Calculated properties

Q: What does r²SCAN give for the Va_Si-P_Si associate in low quartz (O₂Si) (net spin 0 μB at charge -1 and 1 μB at charge -2) (remark: a lower electronic state was found; one charge is never the lowest (negative U); one vibration describes it poorly; such barriers missed their lab check, and real ones can be far lower)?
A: The classical capture barrier from the configuration-coordinate curves (electron capture at charge -1) is 0.16 eV.

Task: estimate the r²SCAN result for a Ga atom (bonded to 5 O; 3.58 Å from the defect) at an O vacancy with one H 2.9 Å away (charge -1; as H on metal; the missing O was bonded to 3 Ga; the metals nearest to the vacant site are Ga at 1.3 Å, Ga at 1.6 Å, Ga at 2.6 Å, Ga at 3.5 Å and Ga at 3.5 Å) in Ga₂O₃ in the amorphous phase (remark: not checked against measurements; a learned potential made the glass; metals trap two of the electrons; without the cell's charged background, about 0.2 eV higher per unit of positive charge; with the core hole its sign may differ).
Answer: initial-state Ga 1s binding-energy shift (relative to its element's mean in the defect-free film) -0.24 eV and initial-state Ga 1s binding-energy shift (relative to the same atom without the defect) -0.04 eV

Q: What does PBEsol ΔSCF on r²SCAN+rVV10 geometries give for an N atom (in a molecule with no bond to the surface; bonded to H and 2 C) of intact adsorbed pyrrole on amorphous HfO₂ surface at a coverage of 6.7 OH per nm² (coverage 0.84 per nm²) (remark: its lab check passed, but had no case like this; one small patch, and a learned potential made the glass)?
A: The core-level N 1s binding energy (from the vacuum level of the adsorbate-free surface, calibrated to one measured line) is 405.20 eV.

Task: estimate the transition-state theory on PBEsol with r²SCAN+rVV10's prefactor result for one adsorbed Ta atom on an Zn(0001) substrate (remark: the same calculation in r2SCAN+rVV10 missed its lab check on barriers).
Answer: rate per path of hopping in the easiest direction (25 °C) 1.5e-06 s⁻¹, rate per path of hopping in the easiest direction (100 °C) 0.0076 s⁻¹, rate per path of hopping in the easiest direction (250 °C) 130 s⁻¹ and rate per path of hopping in the easiest direction (400 °C) 29000 s⁻¹

Q: What does r²SCAN give for a freestanding [0001]-oriented nanowire, 0.65 nm in diameter, of Si₂Ta in P6₂22 (15 atoms per repeat, as Ta5Si10) (remark: this method missed its lab check on elements' work functions; partly reconstructed from the ideal cut)?
A: The work function is 4.47 eV.

Q: What does RPBE ΔSCF on r²SCAN+rVV10 geometries give for a C atom (bonded to H and 2 C, and to 2 Mo of the surface; one of 3 alike) of intact adsorbed HfCp(NMe2)3 on bare Mo(110) (coverage 0.89 per nm²) (remark: not checked against measurements; partly dissociated, with a bond stretched by over 18%)?
A: The core-level C 1s binding-energy shift (relative to C bonded to H, 2 C and Hf in gaseous HfCp(NMe2)3, after adding the adsorbate-free surface's work function) is -1.22 eV.

Q: What does r²SCAN give for an O atom (bonded to 4 In; 2.94 Å from the defect) at an O vacancy holding one H (charge -1; as H on metal; the missing O was bonded to 2 In and 1 Ga; nearest metals Ga at 1.9 Å, In at 2.3 Å, In at 2.5 Å, In at 3.6 Å and Ga at 3.7 Å) in amorphous In-Ga mixed oxide with a molar In-to-Ga ratio of 1:1 (remark: not checked against measurements; a learned potential made the glass; it may ionize in a larger cell; metals trap two of the electrons, and in HSE06 such forms are almost never as stable as charge +1; without the cell's charged background, about 0.2 eV higher per unit of positive charge; with the core hole its sign may differ)?
A: The initial-state O 1s binding-energy shift (relative to its element's mean in the defect-free film) is 0.35 eV and the initial-state O 1s binding-energy shift (relative to the same atom without the defect) is -0.08 eV.

Q: What does ωB97X-D3(BJ) give for the product complex of the gas-phase protolysis Pt(CH3)3Cp + HCOOH → Pt(HCOO)(CH3)3 + CpH (singlet)?
A: The H-C distance (bond that the reaction forms) is 1.10 Å and the H-C Mayer bond order (bond that the reaction forms) is 0.92.

Task: estimate the r²SCAN on HSE06 geometries result for the Au_Ga defect in zinc-blende AsGa in F4̄3m (charge +1, spin 3/2, about C3v symmetry, nucleus: As with 4 Ga at 2.45 to 2.46 Å, 6.19 Å from the atom with the most spin, mean of 6 alike) (remark: the ground state is unsure).
Answer: quadrupole coupling eQVzz/h of ⁷⁵As 9.98 MHz and net spin on the atom (in its Voronoi cell) 0.043 electrons

Task: estimate the PBEsol on r²SCAN geometries result for the Cd_Pt defect in Al₂Pt in Fm3̄m (rich limits set by the pure elements or spontaneous vacancies, ignoring other compounds) (remark: not checked against measurements).
Answer: solution energy (Pt-rich, Cd from bulk Cd) 3.06 eV and solution energy (Al-rich, Cd from bulk Cd) 0.46 eV

Q: What does PBEsol ΔSCF on r²SCAN+rVV10 geometries give for a Zn atom (in C2H5Zn; bonded to C, and to 2 O of the surface) of the adsorbed product of the step O-H* + ZnEt2 → O-ZnEt* + C2H6 on bixbyite (Ia-3) Y₂O₃ with a hydroxylated (111) face carrying bridging OH at an areal density of 3.1 nm⁻² (coverage 0.52 per nm²) (remark: its lab check passed, but had no case like this; its calibration, in a metal, may not carry over; the product may have lower forms)?
A: The core-level Zn 2p3/2 binding energy (from the vacuum level of the adsorbate-free surface, calibrated to one measured line) is 1025.88 eV.

Q: What does ωB97M-V/SMD//B3LYP-D4 give for the second transition state in the aqueous oxidation of the Si-Ge bond of SiH3-GeH3 (a cluster model of SiGe) by H2O2 with F⁻ (3 further explicit waters, etchant at 1 mol/L, its parts already together, multistep oxidation; at this point: Ge-O forms, Si-Ge breaks, O-O breaks and H transfer)?
A: The Si-Ge Wiberg bond order (bond to the leaving group) is 0.71, the intrinsic atomic orbital charge on the central Si is 0.68 e and the intrinsic atomic orbital charge on the leaving Ge is 0.15 e.

Q: What does PBEsol ΔSCF on r²SCAN geometries give for the Sc_Si-C_Si associate in 4H-CSi (4H polytype, charge -1, on the Si site with 4 C at 1.88 to 1.89 Å, atom: C with 3 Si at 1.82 to 1.83 Å and 1 Sc at 2.12 Å, 2.1 Å from the defect) (remark: such values missed their lab check)?
A: The core-level C 1s binding-energy shift (relative to the same site in the perfect crystal) is -1.35 eV and the core-level C 1s binding-energy shift (relative to the mean over C's sites in the perfect crystal) is -1.38 eV.

Q: What does r²SCAN ΔSCF give for an In atom (with a share of the trapped electrons; neighbours O at 2.17, 2.20, 2.26 and 2.29 Å; nearest metal Zn at 2.76 Å; 2.33 Å from the defect) at an O vacancy holding one H (charge -1; as H on metal; the missing O was bonded to 2 In and 2 Zn; nearest metals Zn at 1.9 Å, In at 2.1 Å, In at 2.3 Å, Zn at 2.7 Å and Zn at 3.2 Å) in amorphous In-Zn mixed oxide with a molar In-to-Zn ratio of 1:2 (remark: not checked against measurements; a learned potential made the glass; it may ionize in a larger cell; metals trap two of the electrons, and in HSE06 such forms are almost never as stable as charge +1; without the cell's charged background, about 0.2 eV higher per unit of positive charge)?
A: The core-level In 3d binding-energy shift (relative to its element's mean in the defect-free film) is -0.58 eV.

Q: What does r²SCAN on r²SCAN+rVV10 geometries give for a Mo atom (bonded to 5 Cl) of intact adsorbed MoCl5 on bare Si(100), with buckled dimers (p(2×2)) (coverage 0.85 per nm²) (remark: may be in another magnetic state; at best metastable, as a reacted form is lower)?
A: The Bader charge of Mo (ground state) is 1.53 e and the local spin moment of Mo (ground state) is 0.88 μB.

Q: What does ωB97X-D3(BJ) give for an intermediate of the gas-phase ligand exchange Rh(EtCp)(cod) + AlH3 → RhH(cod) + AlH2(EtCp) (singlet, with both the old and the new bonds; cod: 1,5-cyclooctadiene)?
A: The Al-C distance (bond that the reaction forms) is 2.12 Å and the Al-C Mayer bond order (bond that the reaction forms) is 0.86.

Q: What does PBEsol give for the band of the symmetric Ru-Si stretch of Si bonded to three Ru (one mode per cell) at the reacting site after the step SiH2Cl* → SiH2* + Cl* (earlier: SiH2Cl2 dissociates at its bond to Cl) on pristine Ru(0001) (1.0 nm² cell) (remark: not checked against measurements; two H had left the Si atom beforehand, which the equation doesn't show; the product may have lower forms)?
A: The infrared intensity (per cell, field normal to the surface) is 0.1 km/mol.

Q: What does r²SCAN+rVV10 give for the reaction B-O + H2 → B-H + H-O of one molecule with one B-O bond in borosilicate glass (Si₃₀B₈O₇₂ model, Si:B = 15:4) (at one 1.36 Å bond picked as typical, with the attacked B bonded to 3 O, and the leaving O to 1 B and 1 Si at an angle of 149° to the bond, before the molecule comes) (remark: the glass is a bond-switching model)?
A: The Bader charge of the attacked B is 2.44 e and the Bader charge of the leaving O is -1.63 e.

Task: estimate the optB88-vdW//rev-vdW-DF2 result for the surface reaction Ir(CH₂CHCHCH₂)* + O* = Ir* + CH₂CHCH(CH₂)O* on the (100) facet of Ir (remark: the same calculation in rev-vdW-DF2 missed its lab check; the saddle is only one stage's, and another may be higher; DFT didn't follow the whole path).
Answer: activation barrier from the separately adsorbed reactants 1.74 eV

Task: estimate the r²SCAN+rVV10 on r²SCAN geometries result for a single Ni interstitial in borosilicate glass containing four B per 15 Si atoms (charge -1, Fermi level at mid-gap, mean over cells' lowest sites) (remark: not checked against measurements; the glass is a bond-switching model).
Answer: solution energy (against bulk Ni) 4.49 eV and solution energy (against a free Ni atom) -0.36 eV

Task: estimate the r²SCAN result for an O atom (bonded to 1 In, 1 Ga and 2 Zn; 2.92 Å from the defect) at an O vacancy (charge 0; the missing O was bonded to 2 In and 2 Zn; nearest metals In at 1.8 Å, In at 1.9 Å, Zn at 2.0 Å, Zn at 2.6 Å and Ga at 3.7 Å) in In-Ga-Zn oxide (amorphous, 5:1:6 metal atomic ratio) (remark: such values missed their lab check; a learned potential made the glass).
Answer: quadrupole coupling C_Q of ¹⁷O -3.49 MHz and field-gradient asymmetry η 0.42

Task: estimate the r²SCAN+rVV10 result for the band of the bend of OH bonded to Ga and In (the higher in wavenumber of 2 such; one mode per cell) at the reacting site before the step O-H* + Si2Cl6 → O-Si(SiCl3)Cl2* + HCl (SiCl3 = trichlorosilyl) on amorphous InGaZnO4 with 6.9 OH per nm² (1.2 nm² cell) (remark: such values missed their lab check in r2SCAN+rVV10; one small patch, and a learned potential made the glass).
Answer: harmonic wavenumber 947 cm-1 and harmonic wavenumber with D in place of H 714 cm-1

Q: What does harmonic transition-state theory on optB88-vdW//rev-vdW-DF2 give for SiH₃Cl* → SiH₃* + Cl* over Si-terminated tetragonal WSi₂(112) in the presence of 4.0 N(CH₃)₂ per nm² (1.24 nm² cell) (remark: the same calculation in rev-vdW-DF2 missed its lab check on clean surfaces' barriers; the barrier may be too high, as the path starts above the reactants' lowest state)?
A: The log10 of the forward rate constant in s⁻¹ (200 °C) is -5.2, the log10 of the forward rate constant in s⁻¹ (300 °C) is -2.4, the log10 of the forward rate constant in s⁻¹ (400 °C) is -0.4, the log10 of the backward rate constant in s⁻¹ (300 °C, per site at unit coverages) is -8.1 and the log10 of the reaction probability per collision from the gas (300 °C, if the layer doesn't block it) is -14.3.

Task: estimate the r²SCAN ΔSCF on r²SCAN+rVV10 geometries result for an N atom (in C8H24N4Ta; bonded to 2 C and Ta; N-C 1.45 to 1.46 Å, N-Ta 1.97 Å) of reacted Ta(NMe2)5 (split into C8H24N4Ta (on Ge) and C2H6N (on Ge)) on bare Ge(100) p(2×2) surface with tilted dimers (coverage 0.78 per nm²) (remark: not checked against measurements; other products may be lower).
Answer: core-level N 1s binding-energy shift (relative to N bonded to 2 C and Ta in gaseous Ta(NMe2)5, a mean over 5 such atoms) 0.74 eV, initial-state part of the N 1s shift (relative to N bonded to 2 C and Ta in gaseous Ta(NMe2)5, a mean over 5 such atoms) 2.20 eV and final-state (screening) part of the N 1s shift (relative to N bonded to 2 C and Ta in gaseous Ta(NMe2)5, a mean over 5 such atoms) -1.46 eV

Q: What does r²SCAN give for a free-standing 0.78 nm diameter [100] nanowire of Mo3Si in Pm-3n (16 atoms per repeat, as Mo12Si4, 300 K, current along the wire) (remark: not checked against measurements; magnetic here, unlike the bulk, perhaps spuriously)?
A: The ballistic conductance is 4.77 G₀, the ballistic conductance per cross-sectional area is 0.773 ×10¹⁵ S/m², the ratio to the bulk's ballistic conductance per area is 0.936, the ratio to the bulk's conductivity (at the same constant relaxation time) is 0.649 and the share of the ballistic conductance in the majority spin channel is 44 %.

Q: What does DD-r²SCAN give for the Va_N-Al_Si associate in beta-N₄Si₃ in P6₃/m (on the N site with 3 Si neighbours at a mean 1.73 Å, net spin 0 μB at charge 0 and 1 μB at charge -1)?
A: The transition level above valence band (0/-1) is 4.09 eV and the transition level below conduction band (0/-1) is 2.86 eV.

Task: estimate the r²SCAN ΔSCF on r²SCAN+rVV10 geometries result for a surface O atom (bonded to H and 2 La, and to Zr of the adsorbate; donating an H bond to O; 0.1 Å above the adsorbate-free surface's top heavy atom) beside the adsorbed product of the step O-H* + Zr(NEtMe)4 → O-Zr(NEtMe)3* + HNEtMe on hexagonal La₂O₃(0001) hydroxylated to 10.0 OH groups/nm² (coverage 0.83 per nm²) (remark: its lab check passed, but had no case like this; one of several forms of this termination; the surface is metastable, as it has a lower form; the substrate's O line converged slowly; the product may have lower forms).
Answer: initial-state part of the O 1s shift (relative to the substrate's own line) 1.40 eV

Q: What does r²SCAN+rVV10 give for GaN(0001), with three F for every four top Ga atoms, after replacing 2.9 N per nm² by 3 F each (1.05 nm² cell) (remark: a rebuilt layer, which a real surface needn't reach; the polar slab has an unscreened field)?
A: The highest occupied level of the slab's upper half (relative to vacuum) is -8.53 eV and the lowest unoccupied level of the slab's upper half (relative to vacuum) is -5.16 eV.

Q: What does TASK on r²SCAN geometries give for MgZnO₂ (Pmc21) with W replacing 6.25% of the Mg atoms, i.e. 1.3×10²¹ W atoms per cm³ (ordered alloy, periodic array of neutral dopants, at the undoped r2SCAN lattice, site symmetry m, no spin-orbit coupling) (remark: not checked against measurements; another form is close in energy, and other methods may prefer it)?
A: The calculated mean energy of the second-lowest majority-spin W d level in the gap (above the valence band edge) is 2.89 eV, the calculated bottom of the second-lowest majority-spin W d level in the gap (above the valence band edge) is 2.89 eV, the calculated top of the second-lowest majority-spin W d level in the gap (above the valence band edge) is 2.90 eV, the filling of the second-lowest majority-spin W d level in the gap is 100 % and the share on W of the second-lowest majority-spin W d level in the gap is 70 %.

Q: What does r²SCAN+rVV10 give for the etch step (*Ge)(*Si)Ge(OH)2 + H2O(g) + H2O(g) → (*Ge)Ge(OH)3 + *SiH + H2O(g) (H2O breaking the Ge-Si back bond, with a second H2O as the proton's relay; once the site has reacted with 1 H2O) on Si0.5Ge0.5(100)-(2×1), with one H on each dimer atom (at the Ge that starts bonded to O at 1.79, O at 1.80, Si at 2.40 and Ge at 2.44 Å, whose 2.40 Å bond breaks, 1.22 nm² cell) (remark: its k-points omit Γ, so the gap may be too wide; one random arrangement of the alloy)?
A: The lowest unoccupied level of the slab (after the step, with any gaseous product gone, relative to vacuum) is -3.44 eV.

Q: What does PW6B95-D3(BJ)//ωB97X-D3(BJ) give for the reactant complex of the gas-phase ligand exchange Ir(acac)(cod) + Al(CH3)3 → Ir(CH3)(cod) + Al(acac)(CH3)2 (singlet; acac: acetylacetonate, cod: 1,5-cyclooctadiene) (remark: not checked against measurements)?
A: The enthalpy at 298 K relative to the separated reactants is -62.8 kJ/mol.

Q: What does LAK on r²SCAN geometries give for an In atom (bonded to 5 O; 3.56 Å from the defect) at interstitial H (charge +1; as a hydroxyl; nearest metals Ga at 2.5 Å, In at 2.5 Å, Ga at 2.7 Å, In at 2.7 Å and Ga at 3.0 Å) in amorphous In-Ga mixed oxide with a molar In-to-Ga ratio of 3:1 (remark: such values missed their lab check, which had only other elements; a learned potential made the glass; includes a lasting rearrangement of the glass; the sign means little, as η is near 1)?
A: The quadrupole coupling C_Q of ¹¹⁵In is -191 MHz.